First-principles data

bare (0001)-oriented cobalt surface, Cl atom (in Cl4Mo; bonded to Mo, and to 2 Co of the surface) of reacted MoCl5 (split into Cl4Mo (on Co) and Cl (on Co)), θ = 1.19 nm⁻² by r2SCAN ΔSCF on r2SCAN+rVV10 geometries (remark: its lab check passed, but had no case like this; other products may be lower) => Cl 2p3/2 XPS peak position on a Fermi-referenced binding-energy scale calibrated with one measured line 198.62 eV
layered hexagonal GaN doped with 16.7 cat% La, held flat, lattice-matched in plane to wurtzite (0001), biaxially strained by +2%, one SQS supercell (Ga40La8N48) by HSE06 on r2SCAN+rVV10 geometries (remark: not checked against measurements) => energy referenced to the wurtzite film 393.7 meV per formula unit
Zn in place of one Si atom 5.4 Å below the Sc-terminated ScSi(010) surface, axes c < a < b by rev-vdW-DF2 (remark: this method missed its lab check on pure metals; run without spin, though it may be magnetic) => E_sub (Zn replacing Si, solid Zn and Si as references) 1.07 eV
bare monoclinic HfO2(001), surface O atom (bonded to H and 2 Hf; donating an H bond to Br; 0.1 Å above the adsorbate-free surface's top heavy atom) beside reacted HBr (split into Br (on Hf) and H (on O)), coverage 0.95 per nm² by r2SCAN+rVV10 (remark: the surface is metastable, as it has a lower form; other products may be lower) => r(O-H) 0.97 Å, length of the shortest oxygen–hafnium bond 2.08 Å, longest O-Hf bond distance 2.16 Å, H···Br hydrogen-bond length (as donor) 2.49 Å
Sr-site-substituted SrTiO3 in the perovskite structure (3 Ba per 4 f.u.), lowest arrangement found, (111) film at -2% biaxial strain, space group Pm, pseudocubic axes a ≤ b ≤ c by DFT-PBEsol (remark: not checked against measurements; for one orientation of the dopants) => a 3.926 Å, length of lattice vector b 3.928 Å, c 3.928 Å, V/f.u. 60.53 Å^3, mean angle subtended at a shared anion by adjacent octahedral cations 174.4 degrees, largest departure of a unit-cell angle from 90° 1.2 degrees
amorphous InGaZnO4 of low density (5.53 g/cm³), O atom (neighbours Ga at 1.84 Å (which has 4 O), Zn at 1.96 Å (4 O), In at 2.04 Å (4 O); 2.08 Å from the defect) at an O vacancy (charge +1; the missing O was bonded to 2 In and 1 Ga; nearest metals In at 2.0 Å, In at 2.2 Å, Ga at 2.8 Å, Zn at 3.8 Å and Zn at 4.0 Å) by LAK on r2SCAN geometries (remark: a learned potential made the glass; this form is never the stable one in HSE06) => integrated s spin density within the atom's PAW sphere 0.005 electrons, n_p↑ − n_p↓ within the atomic PAW sphere 0.050 electrons
bare (111)-oriented rhodium surface, surface Rh atom (bonded to H and 9 Rh, and to C of the adsorbate; 0.1 Å above the adsorbate-free surface's top heavy atom) beside reacted ZnEt2 (split into C2H5Zn (on Rh) and C2H5 (on Rh)), θ = 1.01 nm⁻² by r2SCAN on r2SCAN+rVV10 geometries (remark: other products may be lower) => Bader atomic charge q(Rh) in the electronic ground state 0.03 e, Rh Bader charge (core-hole state, incl. hole charge) -0.09 e
amorphous Si3N4 with surface densities of 4.3 NH2 and 4.3 NH per nm², tetrakis(tert-butoxo)hafnium adsorbed on a full inhibitor layer of acetylacetone (enol) (bound by Hacac + NH2* → C5H7O2* + NH3; 3.4 per nm²), less one molecule per cell,, slab cell with a surface area of 1.16 nm² by transition-state theory on ωB97M-V//r2SCAN+rVV10 (remark: not checked against measurements; crowded by its periodic images; one patch of a glass that a learned potential made; the slab has a lower form; with estimated vibrations) => activation energy for molecular desorption from the Arrhenius equation at 250 °C 1.55 eV, decadic logarithm of the molecular desorption rate constant in s⁻¹ at 150 °C 5.5, decadic logarithm of the molecular desorption rate constant in s⁻¹ at 250 °C 9.0, decadic logarithm of the molecular desorption rate constant in s⁻¹ at 350 °C 11.4
amorphous In-Ga mixed oxide with a molar In-to-Ga ratio of 3:1, O atom (neighbours Ga at 1.82 Å (which has 4 O), In at 2.08 Å (5 O), In at 2.13 Å (5 O)), quenched sample no. 3, free of defects, convolved with a 1 eV broadening function, energies calibrated on the observed peak of ZnO by r2SCAN with a full core hole (remark: not checked against measurements; a learned potential made the glass) => peak absorption cross section at the oxygen K edge (1st peak out of 2) 0.91 Mb, σ_peak (O K-edge, 2nd of 2 peaks) 0.77 Mb
hexagonal 4H-PbSnO3, at zero stress by DFT (LDA) (remark: not checked against measurements; the 4H hexagonal cell's phonons weren't tested) => energy relative to perovskite 328.6 meV per formula unit
2H-molybdenum(IV) selenide, Cr at the Mo position (Cr_Mo), dopant-favourable growth limit, (Δμ_Cr, Δμ_Mo) = (-2.11, -2.27) eV with respect to the elements by r2SCAN+rVV10 with HSE06 band edges (remark: a lower state may be missing; not checked against measurements) => charge-state 0 formation energy (E_F at the VB maximum) 0.95 eV, defect formation energy with E_F halfway between the VBM and CBM 0.95 eV
gas-phase dissociation HMe-amd⁺ → CH3NCCH3⁺ + NHMe, parent molecule: N,N'-dimethylacetamidine by ωB97M-V//ωB97X-D3(BJ) (remark: not checked against measurements) => E_diss at 0 K 1.61 eV
bare Si(001)-2×1, band of the rock of PH2 bonded to Si (one mode per cell) at the reacting site after the step PH3(g) → PH2* + H* (at the two atoms of one dimer (bare Si and bare Si)), A_cell = 2.4 nm² by DFT-PBEsol (remark: not checked against measurements; the product may have lower forms) => IR intensity per cell with the field normal to the surface 2.4 km/mol
an adlayer of Al(CH3) on Mo(321), 1.11 nm² cell by rev-vdW-DF2 (remark: not checked against measurements; a forced packing, past saturation) => mean reaction energy per adsorbate for forming the adlayer from Al(s), CH4(g) and H2(g), at 13.5 nm⁻² -0.08 eV
4H-SiC(000-1), with one F on each top C atom, etch step F2(g) → F (near the surface, with no covalent bond to it) + F (on its neighbour Si), with the surface's C-Si parted (the first reaction of F2 near the C-Si back bond of (*Si)3CF), A = 0.98 nm² per surface cell by transition-state theory on rev-vdW-DF2//r2SCAN+rVV10 (remark: r2SCAN+rVV10 missed its lab check on barriers; another bond may react more easily; on the hexagonally stacked one of this polytype's two terraces) => log10 of the rate in s⁻¹ at which a free site reacts over the barrier with the gas at 1 Torr, 25 °C -13.0, log10 of the rate in s⁻¹ at which a free site reacts over the barrier with the gas at 1 Torr, 250 °C -6.4, log10 of the rate in s⁻¹ at which a free site reacts over the barrier with the gas at 1 Torr, 600 °C -2.7
bare Ru(0001), HfCl4 adsorbed on a full inhibitor layer of 1,2,4-triazole (bound by triazole → C2H3N3*; 3.8 per nm²), 1.57 nm² cell by r2SCAN+rVV10 => shortest distance from the molecule's Cl to the surface's Ru 2.45 Å, d_min(Hf_molecule–N_inhibitor) 2.20 Å, precursor Hf height above the top non-hydrogen atom of the undisturbed layer 1.0 Å, total Bader charge of the adsorbed molecule -0.13 e
reaction Ni(Me-amd)* → Ni* + Me-amd* on Al/Ni-terminated NiAl(110) precovered with 5.3 Al(CH3) per nm², 0.94 nm² cell, Me-amd: N,N'-dimethylacetamidinate by harmonic transition-state theory on optB88-vdW//rev-vdW-DF2 (remark: the same calculation in rev-vdW-DF2 missed its lab check on clean surfaces' barriers; an adsorbed state may be short-lived; the saddle has no imaginary mode on a rigid slab) => decadic logarithm of the forward rate coefficient in s⁻¹ at 200 °C 7.7, decadic logarithm of the forward rate coefficient in s⁻¹ at 300 °C 8.6, decadic logarithm of the forward rate coefficient in s⁻¹ at 400 °C 9.2, log10(k_rev/s⁻¹) at 300 °C, per site at unit coverages 4.1
cubic elemental tantalum (Ta) [Im-3m, cubic], surface step with line direction [001] on the (110) plane, vicinal (320), 11.6 Å terraces, step height 1 ML, no reconstruction, Ta site with CN = 11 for r_cut = 3.41 Å by DFT-PBEsol => outward displacement from the bulk position normal to the vicinal surface 0.03 Å, mean bond-length relaxation (d − d_bulk)/d_bulk -0.1 %, centre of gravity of the occupied d states referenced to the Fermi energy -1.56 eV
Ge-substituted InGaZnO4 (R3m, 11.1% of the In sublattice, 1.4×10²¹ cm⁻³), host crystal with unmixed Ga and Zn layers at its undoped r2SCAN lattice constants, regularly spaced neutral dopants, without spin-orbit effects by TASK on r2SCAN geometries (remark: not checked against measurements) => ε_F − ε_c for rigid undoped-host bands at matched electron concentration 1.249 eV, N(E_F) of the undoped host with rigid bands filled to the same electron concentration 2.1e+21 per eV per cm³
hexagonal ScCuGe [P-62m, hexagonal], at the r2SCAN equilibrium geometry by PBEsol + Boltzmann transport with a constant mean free path (remark: not checked against measurements) => [ρ(B) − ρ(0)]/ρ(0) (orbital, B ⊥ J, mean of three axes, Bλ = 100 T nm) 1.2 %, [ρ(B) − ρ(0)]/ρ(0) (orbital, B ⊥ J, mean of three axes, Bλ = 1000 T nm) 55 %, orbital Δρ_∥/ρ_0 averaged over three axes at Bℓ = 100 T·nm 0.41 %, orbital Δρ_∥/ρ_0 averaged over three axes at Bℓ = 1000 T·nm 11 %
Al3Zr [Pm-3m] by RPBE (remark: not checked against measurements) => E_f(Schottky) per formula unit, defects at infinite separation 2.21 eV, E_f of an antisite pair at infinite separation 2.22 eV, aluminum vacancy-interstitial pair formation energy, defects far apart 3.75 eV, zirconium vacancy-interstitial pair formation energy, defects far apart 3.73 eV
bare Cu(111), bis(cyclopentadienyl)ruthenium adsorbed on a full inhibitor layer of acetylacetone (enol) (bound by Hacac → C5H7O2* + ½ H2; 2.7 per nm²), 1.48 nm² cell by rev-vdW-DF2//r2SCAN+rVV10 (remark: not checked against measurements; the inhibitors move aside, over an unknown barrier) => energy of molecular adsorption, with negative values meaning bound -0.37 eV
the aqueous oxidation of the Si-Si bond of Si(OH)3-SiH3 (a cluster model of silicon) by Cl2, 3 further explicit waters, etchant at 1 mol/L, one-step oxidation by r2SCAN-D4/SMD//B3LYP-D4 (remark: this method missed its lab check) => relative Gibbs energy of the pre-reactive complex (25 °C, separated reactants as zero) 20.1 kJ/mol, Gibbs energy of the transition state relative to the separated reactants (2 Si-Cl bonds form, Si-Si breaks and Cl-Cl breaks, 25 °C) 44.2 kJ/mol, Gibbs free energy of the product complex relative to the separated reactants at 25 °C -400.8 kJ/mol
the reaction CCCC* → 2 C2* on Si-terminated NiSi2(111) by RPBE//rev-vdW-DF2 (remark: the surface itself rearranges) => energy barrier for the surface reaction from the adsorbed initial state 0.76 eV